Simulation summary

Compound	Symmetry	Case	Functional	Energy of adsorption of CO from the Heyd–Scuseria–Ernzerhof (HSE06) functional [eV]
triclinic BaSrPrNbO6	P-1	(1-10)-oriented surface, slab: large	the study of adsorption in HSE06 (starting from r²SCAN's structures)	-0.24